Calculated properties

Task: estimate the r2SCAN+U+rVV10 result for cesium manganese iodide (space group P6_3/mmc).
Answer: mass per unit volume 4.77 g/cm3 and energy relative to competing phases -17 meV per atom

Task: estimate the r2SCAN meta-GGA result for Cs2Li2Ge (space group P-3m1).
Answer: mass per unit volume 2.66 g/cm3, energy relative to competing phases 91 meV per atom, E_coh per atom 1.83 eV per atom and DOS at the Fermi level 0.55 per eV per atom

Task: estimate the DFT (PBE) result for TiVO4 (space group I4_1md).
Answer: mass per unit volume 4.34 g/cm3, energy relative to competing phases 41 meV per atom, E_coh per atom 6.52 eV per atom and DOS at the Fermi level 0.30 per eV per atom

Q: What does r2SCAN meta-GGA give for Cs3Pd3Tl4 (space group P3m1)?
A: The mass per unit volume is 5.37 g/cm3, the energy relative to competing phases is 57 meV per atom, the E_coh per atom is 2.43 eV per atom and the DOS at the Fermi level is 0.71 per eV per atom.

Q: What does DFT (PBE) give for Sc2Ni2SnTe (space group P-4m2)?
A: The mass per unit volume is 6.49 g/cm3, the energy relative to competing phases is 44 meV per atom, the E_coh per atom is 4.65 eV per atom and the DOS at the Fermi level is 0.22 per eV per atom.

Task: estimate the DFT (PBE) result for Sc2Ir3Sn3 (space group P63/mcm).
Answer: mass per unit volume 10.77 g/cm3, energy relative to competing phases 102 meV per atom, E_coh per atom 5.51 eV per atom and DOS at the Fermi level 0.58 per eV per atom

Q: What does DFT (PBE) give for YTaOs2 (space group Fm-3m)?
A: The mass per unit volume is 15.28 g/cm3, the energy relative to competing phases is 117 meV per atom, the E_coh per atom is 7.47 eV per atom and the DOS at the Fermi level is 0.13 per eV per atom.

Q: What does DFT (PBE) give for CsMgBi (space group P6_3/mmc)?
A: The mass per unit volume is 4.55 g/cm3, the energy relative to competing phases is 111 meV per atom and the E_coh per atom is 1.96 eV per atom.

As measured, NaBO2 (R-3c) has a density of 2464 kg/m³ (298 K).
Task: estimate the r2SCAN meta-GGA result for NaBO2 (space group Pnma).
Answer: mass per unit volume 2.42 g/cm3, energy relative to competing phases 43 meV per atom and E_coh per atom 5.63 eV per atom

Task: estimate the r2SCAN+U result for NbVF6 (space group I4/mmm).
Answer: mass per unit volume 3.24 g/cm3 and energy relative to competing phases 5 meV per atom

Q: What does r2SCAN+U give for KU2O6 (space group P4/nmm)?
A: The mass per unit volume is 6.68 g/cm3 and the energy relative to competing phases is 33 meV per atom.

Task: estimate the r2SCAN+rVV10 result for Cs5Y3Cr2S10 (space group P-3m1).
Answer: mass per unit volume 4.30 g/cm3, energy relative to competing phases 41 meV per atom and E_coh per atom 4.52 eV per atom